DFT results

| formula | space group | case | functional | remark | result |
|---|---|---|---|---|---|
| Y₈Te | No. 189 | point defect Bi_Y (12-fold site), 1 in every 24 substituted | HSE06 | - | DOS within ~0.4 eV of EF 0.831 states/eV per atom |
| Nb₂Mo₂O₁₁ | No. 166 | two-dimensional (2D) nanosheet, 1L | HSE06+D3 | - | cleaving energy 0.4 J m-2 |
| Po2Bi2Se | R-3m | neutral Po-on-Se antisite, 35-atom cell, from the pure elements | LDA | doubtful: it includes the strain energy of another functional's geometry | ΔEf 0.7 eV |
| Sr₃PdP₄ | No. 71 | - | SevenNet-0 (machine-learned potential) | - | Hill shear modulus 22.26 GPa; isotropic Young's modulus in the Voigt–Reuss–Hill (VRH) scheme 59.06 GPa; VRH Poisson's ratio 0.327; polycrystalline P-wave velocity 4.583 km s⁻¹; speed of sound (shear waves, polycrystal) 2.325 km s⁻¹; Debye temperature derived from elastic moduli 265.8 K |
| powellite (CaMoO₄) | - | point defect S_O, 1 in every 16 substituted | LDA | doubtful: it includes the strain energy of another functional's geometry | substitutional energy 3.8 eV |
| SnSi₃C | No. 12 | point defect v_Si× (next to 1 C), 30-atom supercell, elemental reference states | vdW-DF3-opt2 | doubtful: it includes the strain energy of another functional's geometry | ΔEf -1.6 eV |
| Co4ZrNbGe4 | Cmmm | - | HSE06 | - | DOS within ~0.4 eV of EF 0.352 states/eV per atom; Hill shear modulus 96.60 GPa; isotropic Young's modulus in the Voigt–Reuss–Hill (VRH) scheme 248.2 GPa; highest Γ-point phonon frequency of the simulation cell 363.4 cm-1; Co₂ZrGe₂–Co₂NbGe₂ mixing energy (I4/mmm endmembers as reference) 1.431 meV atom⁻¹; VRH Poisson's ratio 0.285 |
| Pb₃Sn₂S₃Se₂ | No. 107 | (100) surface, 8.4-Å-thick slab | PBEsol | - | valence band maximum below the vacuum level 4.4 eV |
| CsLiHgF₆ | No. 149 | (112̄0) surface, 5.5-Å-thick slab | PBEsol | - | average distance from each atom to its closest neighbor 2.008 Å; distance between the top and bottom atomic planes of the slab 5.368 Å; shortest interatomic contact 1.770 Å |
| Cd2HgZn2Se5 | R3m | (11-20) surface, 4.2 Å film | HSE06 | - | valence band maximum below the vacuum level 6.3 eV |
| Ti₂Mn₃PdCd₂ | No. 69 | - | PBEsol | doubtful | Pd–neighbour distance averaged over the 12 closest atoms 2.771 Å |
| NbMnAs | P-62m | neutral Mn-on-As antisite (next to 3 Mn and 6 Nb), 27-atom cell | r²SCAN | not the ground state; doubtful: the cells may be in different spin or electronic states, so their differences needn't come from the stated change | DOS within ~0.4 eV of EF 0.651 states/eV per atom; spin polarization P close to the Fermi level 5.67 %; M_tot per cell 27.79 μB |